PBEsol run on ReW2Ti (space group Immm, #71) finished: ρ_calc = 16.39 g cm⁻³, decomposition energy ΔEd (compound minus competing phases) = 24 meV/atom, density of states at the Fermi energy = 0.46 per eV per atom
r²SCAN+rVV10 run on Cs2SHI (space group P2_1/m, #11) finished: ρ_calc = 4.13 g cm⁻³, decomposition energy ΔEd (compound minus competing phases) = 17 meV/atom, atomization energy per atom = 2.97 eV per atom
r2SCAN run on AlLiGeSe4 (space group I-4, #82) finished: ρ_calc = 4.02 g cm⁻³, decomposition energy ΔEd (compound minus competing phases) = 15 meV/atom, atomization energy per atom = 3.58 eV per atom
r²SCAN+rVV10 run on Ga2Y4O (space group I4/mmm, #139) finished: ρ_calc = 5.31 g cm⁻³, decomposition energy ΔEd (compound minus competing phases) = 66 meV/atom, atomization energy per atom = 5.10 eV per atom, density of states at the Fermi energy = 0.27 per eV per atom